Calculations on the Hf$_{\mathrm{La}}$–O$_{\mathrm{i}}$ center in hexagonal La$_{2}$O$_{3}$ (charge 0, spin 1/2, about Cs symmetry, nucleus: La with 7 O at 2.37 to 2.71 Å, 2.56 Å from the atom with the most spin, mean of 2 alike) with r2SCAN on HSE06 geometries (remark: this charge is never the stable one; the isotropic part lacks core polarization) yield a ¹³⁹La Fermi contact hyperfine coupling of -12.0 MHz and an anisotropic HF constant b of ¹³⁹La (defined by A∥ = a + 2b) of 1.22 MHz.